ordered In0.125Ga0.75Al0.125N [P3m1], V_N^{0} center (site 7 of 8), vs. pure elements, 48 atoms/cell by DFT (PBEsol) → ΔE_f 3.67 eV
LiBaP [P63/mmc], neutral Li vacancy, 24-atom cell, from the pure elements by DFT (PBEsol) → ΔE_f 1.66 eV
Sc2Rh5CuB2 [P4/mbm], Cu_Rh^{0} center (4-fold site), vs. pure elements, 40 atoms/cell by PET-MAD-S 1.6 (machine-learned potential) → ΔE_f 1.21 eV
RhZnSn [F-43m], Zn_i^{0} center, vs. pure elements, 24 atoms/cell by HSE06 hybrid DFT (remark: doubtful: it includes the strain energy of another functional's geometry) → ΔE_f -0.18 eV
SrZrCu10 [Pmmm], V_Cu^{0} center (site 4 of 5), vs. pure elements, 24 atoms/cell by HSE06 hybrid DFT (remark: doubtful: it includes the strain energy of another functional's geometry) → ΔE_f 0.72 eV
WMo2VTe8 [P1], Te_Mo^{0} center (site 2 of 2), vs. pure elements, 24 atoms/cell by PET-OMat-S (machine-learned potential) (remark: doubtful: it includes the strain energy of another functional's geometry) → ΔE_f 2.94 eV
Hf3Zr3GaBi2 [P-62m], Hf_Zr^{0} center, vs. pure elements, 27 atoms/cell by HSE06 hybrid DFT (remark: doubtful: it includes the strain energy of another functional's geometry) → ΔE_f 0.43 eV
TiNi2Si2 [I4/mmm], Ti_Si^{0} center, vs. pure elements, 25 atoms/cell by DFT (PBEsol) → ΔE_f 2.39 eV
SrPtAu11 [P-1], V_Au^{0} center (site 2 of 7), vs. pure elements, 26 atoms/cell by vdW-DF3-opt1 (remark: doubtful: it includes the strain energy of another functional's geometry) → ΔE_f 0.98 eV
In7GaSe8 [P3m1], neutral In vacancy (site 7 of 7), 48-atom cell, from the pure elements by r2SCAN+D4 → ΔE_f 2.85 eV
ZnGaSnSb3 [Imm2], Sn_Ga^{0} center, vs. pure elements, 30 atoms/cell by DFT (PBEsol) (remark: doubtful) → ΔE_f 0.57 eV
ordered CdS0.5Se0.5 [Pmm2], V_Cd^{0} center (site 6 of 6), vs. pure elements, 32 atoms/cell by PET-OMat-S (machine-learned potential) → ΔE_f 3.16 eV
NiAgCu4Al2 [R3m], Al_Ag^{0} center, vs. pure elements, 32 atoms/cell by OFR2 (remark: doubtful: it includes the strain energy of another functional's geometry) → ΔE_f -0.61 eV
In4Ga3AlP8 [Pm], neutral Ga vacancy (site 2 of 3), 32-atom cell, from the pure elements by PET-OMat-S (machine-learned potential) → ΔE_f 3.99 eV
Li2SrSnSe4 [I-42m], Li_i^{0} center, vs. pure elements, 32 atoms/cell by rSCAN (remark: doubtful: it includes the strain energy of another functional's geometry) → ΔE_f 0.20 eV
Fe2NiGa [P4/mmm], V_Ga^{0} center, vs. pure elements, 32 atoms/cell by r2SCAN meta-GGA (remark: doubtful: it includes the strain energy of another functional's geometry) → ΔE_f 2.28 eV
Ca4BiTe2I [I4/mmm], I_Ca^{0} center (next to 2 Bi, 2 I and 2 Te), vs. pure elements, 32 atoms/cell by SevenNet-0 (machine-learned potential) → ΔE_f 1.58 eV
YPd2Al [P63/mmc], neutral Al-on-Y antisite, 32-atom cell, from the pure elements by DFT-LDA (remark: doubtful: it includes the strain energy of another functional's geometry) → ΔE_f 1.85 eV
ordered Ba0.875Ca0.125 [Fm-3m], Ba_Ca^{0} center, 32-atom cell, Ba-rich growth conditions by vdW-DF2 (remark: doubtful: it includes the strain energy of another functional's geometry) → ΔE_f 0.05 eV
YScB4 [P6/mmm], Y_Sc^{0} center, vs. pure elements, 24 atoms/cell by DFT (PBEsol) → ΔE_f 1.11 eV
Ge5Si [R32], Li_i^{0} center, 48-atom cell, Ge-rich growth conditions by r2SCAN meta-GGA → ΔE_f 0.26 eV
Ba2NiO4 [I4/mmm], neutral O vacancy (next to 1 Ni), 35-atom cell, from the pure elements by r2SCAN meta-GGA → ΔE_f 0.45 eV
Ga3AsSb2 [Pmm2], Li_i^{0} center, vs. pure elements, 24 atoms/cell by PET-OMat-S (machine-learned potential) → ΔE_f -0.41 eV
Pb3Cd3S5Se [P1], S_Pb^{0} center (site 2 of 3), vs. pure elements, 24 atoms/cell by rev-vdW-DF2 (remark: doubtful: it includes the strain energy of another functional's geometry) → ΔE_f 1.84 eV